ZrCuSiAs-type LaZnAsO (space group P4/nmm), gap: G0W0, wavelength: 808, thickness: 500
functional: r²SCAN with independent particles and G0W0's gap, where absorption reaches 1 per μm
remark: 1.21 eV above the gap
photon energy at which absorption reaches 1 per μm: 2.82 eV

Fe3ZnGe2 (space group P6/mmm)
functional: r2SCAN
computed band gap: 0.00 eV

La4Co2O9 (space group P2)
functional: r²SCAN+U
density: 7.02 g/cm³
energy above competing phases: 76 meV/atom

RaBa2Ac2Sb2Se2S (space group R3m)
functional: r²SCAN+rVV10
computed least direct gap: 0.51 eV

Cu1 K1 O4 V1 (space group C2/c)
functional: r2SCAN
formation energy: -1.97 eV per atom

Ba2 Fe1 O6 Sb1 (space group Fm$\bar{3}$m)
functional: r²SCAN+U
largest atomic moment: 4.02 μB
magnetisation: 0.00 T
lead of parallel spins over the best other order: -48.6 meV per magnetic atom

NaLuS2 (space group C2/m)
functional: r2SCAN
bulk modulus: 59 GPa

Cs2PtP2 (space group Cmcm)
functional: r²SCAN+rVV10
density: 5.57 g/cm³
energy above competing phases: -17 meV/atom
cohesive energy: 3.64 eV/atom